Computed values

Within PET-OMAD-S (machine-learned potential), alpha-GeTe in R3m (+2.25% biaxial strain in the (0001) plane, other dimensions held) is found to have an energy relative to the unstrained cell of 8.649 meV/atom and a mean in-plane stress, positive in tension of 2.222 GPa.

Within SevenNet-0+D3(BJ) (machine-learned potential), an atomically thin sheet of zirconium disulfide (ZrS2) (+1% in-plane biaxial strain) is found to have an energy relative to the unstrained cell of 1.971 meV/atom and a mean in-plane stress, positive in tension of 0.809 N/m.

HfTiCN in R3m, no. 160 (uniaxial strain ε = +3% along [0001]) was studied in PET-OMAD-S (machine-learned potential), where its energy relative to the unstrained cell equals 10.87 meV/atom and its uniaxial stress, positive in tension equals 10.90 GPa.

An atomically thin sheet of ordered W0.25Mo0.75Se0.25Te1.75 (+1.5% in-plane biaxial strain) was studied in PET-OMat-S (machine-learned potential), where its energy relative to the unstrained cell equals 4.126 meV/atom and its mean in-plane stress, positive in tension equals 2.346 N/m.